Calculated properties

We ran r²SCAN on Hf2Ni9Te [P4/mmm] and found that its number of 5p electrons per tellurium atom in filled states is 4.3 and its centroid of the occupied Te 5p PDOS (EF = 0) is -6.06 eV. When TaNi9Al2 [P4/mmm] is calculated with r²SCAN, the number of 5d electrons per tantalum atom in filled states is 4.1, the centroid of the occupied Ta 5d PDOS (EF = 0) is -3.68 eV, the number of 3d electrons per nickel atom in filled states is 8.9, the centroid of the occupied Ni 3d PDOS (EF = 0) is -2.10 eV, the number of 3p electrons per aluminum atom in filled states is 2.4 and the centroid of the occupied Al 3p PDOS (EF = 0) is -4.31 eV. When Y3Sc2Ga3O12 [Ia-3d] is calculated with r²SCAN, the number of 4d electrons per yttrium atom in filled states is 1.1, the Y 4d-band center vs. VBM (occupied states) is -2.29 eV, the number of 3d electrons per scandium atom in filled states is 1.2, the Sc 3d-band center vs. VBM (occupied states) is -2.21 eV, the number of 4s electrons per gallium atom in filled states is 0.5 and the Ga 4s-band center vs. VBM (occupied states) is -5.02 eV. When C13H10INO4 [P-1] is calculated with r2SCAN+rVV10, the number of 2p electrons per nitrogen atom in filled states is 3.6, the N 2p-band center vs. VBM (occupied states) is -3.85 eV, the number of 5p electrons per iodine atom in filled states is 4.9 and the I 5p-band center vs. VBM (occupied states) is -1.48 eV. We ran r²SCAN on PdCuP [F-43m] and found that its number of 4d electrons per palladium atom in filled states is 9.1, its centroid of the occupied Pd 4d PDOS (EF = 0) is -3.81 eV, its number of 3d electrons per copper atom in filled states is 9.7, its centroid of the occupied Cu 3d PDOS (EF = 0) is -3.35 eV, its number of 3p electrons per phosphorus atom in filled states is 3.9 and its centroid of the occupied P 3p PDOS (EF = 0) is -4.84 eV. When Y2NiRhO6 [C2/m] is calculated with r2SCAN+U, the number of 2p electrons per oxygen atom in filled states is 5.0 and the O 2p-band center vs. VBM (occupied states) is -3.42 eV. When Ag2Sn3Se6 [C2/m] is calculated with r²SCAN, the number of 4d electrons per silver atom in filled states is 9.8, the centroid of the occupied Ag 4d PDOS (EF = 0) is -4.15 eV, the number of 5s electrons per tin atom in filled states is 1.5, the centroid of the occupied Sn 5s PDOS (EF = 0) is -7.02 eV, the number of 5p electrons per tin atom in filled states is 1.9 and the number of 4p electrons per selenium atom in filled states is 4.5. We ran r²SCAN on Li7AmO6 [R3] and found that its number of 6d electrons per americium atom in filled states is 1.6, its Am 6d-band center vs. VBM (occupied states) is -3.30 eV, its number of 5f electrons per americium atom in filled states is 5.8, its Am 5f-band center vs. VBM (occupied states) is -1.19 eV, its number of 2p electrons per oxygen atom in filled states is 5.1 and its O 2p-band center vs. VBM (occupied states) is -2.26 eV.